{"formula": "ordered BaSe0.2S0.6Te0.2", "sg": "Cm", "xc": "HSE06 hybrid DFT", "energy relative to the composition-weighted average of Ba5Se4Te and Ba5S4Te in their I4/m forms [meV per atom]": 2.602}
{"formula": "Pt2Ni", "sg": "I4/mmm", "case": "(100) surface plane, 5.4 Å thin film", "xc": "r2SCAN meta-GGA", "γ_surf [J/m²]": 2.00}
{"formula": "Sr2Au4AlSn3", "sg": "P-4m2", "case": "neutral Sr vacancy, 30-atom cell, from the pure elements", "xc": "GGA-PBEsol", "ΔE_f [eV]": 3.38}
{"formula": "ordered NbW0.8Mo0.2", "sg": "P4/mmm", "case": "(101) surface plane, 6.3 Å thin film", "xc": "HISS", "D(E) averaged from about 0.2 eV below to about 0.2 eV above E_F [states/eV per atom]": 0.666}
{"formula": "Nb5S2", "sg": "P-1", "case": "neutral Nb vacancy (13-fold site), 28-atom cell, Nb-rich", "xc": "PET-MAD-S 1.6 (machine-learned potential)", "ΔE_f [eV]": 1.59}
{"formula": "ZrMnZnCu3", "sg": "R3m", "xc": "HSE06 hybrid DFT", "remark": "doubtful: it includes the strain energy of another functional's geometry", "energy relative to the composition-weighted average of ZrMnZn4 and ZrMnCu4 in their F-43m forms [meV per atom]": -55.01}
{"formula": "six-layer hexagonal barium ruthenium trioxide", "case": "hydrogen substituting for oxygen (site 1 of 2), 1 out of 18", "xc": "r2SCAN meta-GGA", "unit cell dimension a [Å]": 5.707, "unit cell dimension c [Å]": 14.01, "⟨d_NN⟩ (dopant site, 2-fold coordination) [Å]": 1.815, "relative variation of the volume per atom [%]": -0.223}
{"formula": "SrCa2Cu2", "sg": "P4/mbm", "case": "sodium substituting for strontium, 1 out of 6", "xc": "HSE06 hybrid DFT", "D(E) averaged from about 0.4 eV below to about 0.4 eV above E_F [states/eV per atom]": 0.567}
{"formula": "Ca2Pt7GaSi3", "sg": "I-4m2", "case": "lanthanum substituting for calcium, 1 out of 4", "xc": "HSE06 hybrid DFT", "energy of substitution [eV]": -0.67}
{"formula": "W2RuNi", "case": "(100) film, about 8 Å thick ({110} on the underlying tetragonal axes), with Co for the outermost Ni", "xc": "GGA-PBEsol", "WF [eV]": 4.74}
{"formula": "Ba2CaAu3Sn4", "sg": "P-4m2", "case": "neutral O interstitial, 30-atom cell", "xc": "GGA-PBEsol", "D(E) averaged from about 0.4 eV below to about 0.4 eV above E_F [states/eV per atom]": 0.448}
{"formula": "CaTiSb2", "sg": "R-3m", "case": "gallium substituting for titanium, 1 out of 7", "xc": "r2SCAN meta-GGA", "D(E) averaged from about 0.4 eV below to about 0.4 eV above E_F [states/eV per atom]": 0.394}
{"formula": "ordered Ba0.75Sr0.25Mg2", "sg": "P3m1", "case": "neutral antisite strontium on the barium sublattice (next to 3 Ba, 12 Mg and 1 Sr), 36-atom supercell, elemental reference states", "xc": "PET-OMat-S (machine-learned potential)", "ΔE_f [eV]": -0.02}
{"formula": "Pt4Cu5", "sg": "I4/mmm", "case": "(001) surface plane, 3.8 Å thin film", "xc": "GAM", "remark": "doubtful: it includes the strain energy of another functional's geometry", "γ_surf [J/m²]": 1.59}
{"formula": "FeCo5Pd2", "sg": "P3m1", "case": "(11-20) surface plane, 3.8 Å thin film", "xc": "HSE12", "remark": "doubtful: the cells may be in different spin or electronic states, so their differences needn't come from the stated change", "D(E) averaged from about 0.2 eV below to about 0.2 eV above E_F [states/eV per atom]": 0.106, "near-E_F spin polarization [%]": 76.03, "largest atomic spin magnetic moment [Bohr magnetons]": 3.408}
{"formula": "Au2Ag3", "sg": "R-3m", "xc": "HSE06 hybrid DFT", "remark": "doubtful: it includes the strain energy of another functional's geometry", "ΔH_f [eV atom⁻¹]": -0.04}
{"formula": "Ga7P2As2Sb3", "sg": "Cm", "case": "neutral vacant gallium site (site 6 of 7), 42-atom supercell, elemental reference states", "xc": "r2SCAN meta-GGA", "remark": "doubtful", "ΔE_f [eV]": 2.04}
{"formula": "CdAl4As4Se", "sg": "R3m", "case": "tellurium substituting for arsenic (site 1 of 4), 1 out of 16", "xc": "TASK", "computed largest energy gap near the Fermi level [eV]": 2.419, "computed gap between the highest occupied and lowest unoccupied levels [eV]": 0.000}
{"formula": "BaVAsO6", "sg": "P312", "case": "(11-20) surface plane, 10.0 Å thin film", "xc": "WC", "electron affinity (EA) [eV]": 4.96}
{"formula": "NiAgSe3", "case": "(010) film, about 12 Å thick (on the ordered crystal's own axes), with S for the outermost Se", "xc": "r2SCAN meta-GGA", "magnetization M [μB/atom]": 0.10}
{"formula": "SrTiF6 (strontium fluorotitanate)", "sg": "Fm-3m", "case": "bismuth substituting for titanium, 1 out of 4", "xc": "revTPSS", "computed largest energy gap near the Fermi level [eV]": 2.552, "computed gap between the highest occupied and lowest unoccupied levels [eV]": 0.361}
{"formula": "Sc3As2S", "sg": "C2/m", "xc": "GGA-PBEsol", "D(E) averaged from about 0.4 eV below to about 0.4 eV above E_F [states/eV per atom]": 0.313, "arithmetic mean of the Voigt and Reuss shear moduli [GPa]": 64.97, "E_VRH [GPa]": 159.3, "isotropic Poisson ratio (VRH)": 0.226, "v_L (polycrystal) [km s⁻¹]": 6.294, "transverse elastic wave velocity in the polycrystal [km s⁻¹]": 3.743}
{"formula": "α-BaZrP2O8", "sg": "C2/m", "case": "neutral O vacancy (site 1 of 3), 36-atom cell, from the pure elements", "xc": "HSE06 hybrid DFT", "ΔE_f [eV]": 4.87}
{"formula": "ScFeCo2Sb2", "sg": "Pmn21", "case": "palladium substituting for cobalt (next to 1 Fe, 4 Sb and 3 Sc), 1 out of 8", "xc": "GGA-PBEsol", "D(E) averaged from about 0.4 eV below to about 0.4 eV above E_F [states/eV per atom]": 0.500, "near-E_F spin polarization [%]": 32.29, "total spin moment m_s of the cell [Bohr magnetons]": 13, "largest atomic spin magnetic moment [Bohr magnetons]": 2.804}
{"formula": "Hf2NiCu3Ga2", "sg": "P3m1", "case": "(11-20) surface plane, 4.1 Å thin film", "xc": "GGA-PBEsol", "WF [eV]": 4.41}
{"formula": "AsSeCl", "case": "neutral vacant chlorine site in a sheet, 36-atom host supercell", "xc": "GGA-PBEsol", "vertical distance between the top and bottom atoms [Å]": 3.224, "average outward relaxation of the first-neighbor shell around the defect [Å]": -0.062, "max. displacement of host atoms [Å]": 0.207}
{"formula": "PdCuZnAl", "sg": "P4mm", "case": "(110) surface plane, 6.4 Å thin film", "xc": "r2SCAN+D3(BJ)", "remark": "doubtful", "D(E) averaged from about 0.2 eV below to about 0.2 eV above E_F [states/eV per atom]": 0.364}
{"formula": "Ba4TeI4", "sg": "C2/m", "xc": "MACE-MPA-0 (machine-learned potential)", "bulk modulus B [GPa]": 11}
{"formula": "Ba2LaRhO6", "sg": "Fm-3m", "xc": "MACE-MPA-0 (machine-learned potential)", "bulk modulus B [GPa]": 114}
{"formula": "3R-copper(I) gallium oxide", "case": "molybdenum substituting for gallium, 14.3% Mo doping", "xc": "HSE06 hybrid DFT", "remark": "doubtful: two programs disagree under PBEsol", "largest atomic spin magnetic moment [Bohr magnetons]": 2.532}
{"formula": "TaRu3Al2", "sg": "P4/mmm", "xc": "HISS+SOC", "D(E) averaged from about 0.2 eV below to about 0.2 eV above E_F [states/eV per atom]": 0.228}
{"formula": "Hf6Zr2N", "sg": "Fm-3m", "case": "neutral Hf vacancy, 36-atom cell", "xc": "DFT-LDA", "D(E) averaged from about 0.4 eV below to about 0.4 eV above E_F [states/eV per atom]": 1.077}